TaWSe2Te2 [P3m1] (under +2% of biaxial strain in the (0001) plane) was studied in rev-vdW-DF2 (remark: doubtful), where its near-Fermi-level density of states (DOS, window half-width ≈ 0.4 eV) equals 0.410 states/eV per atom.

Within DFT (LDA), a P dopant on an O site in pyrite-type iridium dioxide (12.5% P doping) (remark: doubtful) is found to have a near-Fermi-level density of states (DOS, window half-width ≈ 0.4 eV) of 0.467 states/eV per atom.

4H hexagonal elemental silver was studied in DFT-r2SCAN, where its near-Fermi-level density of states (DOS, window half-width ≈ 0.4 eV) equals 0.260 states/eV per atom and its highest Γ-point phonon frequency of the simulation cell equals 165.8 1/cm.

Within DFT-PBE, an O dopant on a N site (next to 4 Hf and 2 Ti) in HfTiN [Cmmm, #65] (1 out of 8) is found to have a near-Fermi-level density of states (DOS, window half-width ≈ 0.4 eV) of 0.485 states/eV per atom.